{"formula": "tetragonal Ba2Nb5O9", "sg": "P4/mmm", "xc": "DFT (r2SCAN)", "magnetic moment [μ_B/atom]": 0.0}
{"formula": "triclinic Sr2La2MgTi3O12", "sg": "P1", "xc": "hybrid DFT (HSE06)", "heat of formation [eV atom⁻¹]": -3.3}
{"formula": "tetragonal Zr4CuAs", "sg": "I422", "xc": "DFT (r2SCAN)", "shear elastic modulus [GPa]": 52, "Young modulus [GPa]": 137}
{"formula": "monoclinic Li2Ta3N5(001) slab", "sg": "C2/m", "xc": "DFT (r2SCAN)", "surface energy σ [J/m2]": 1.4}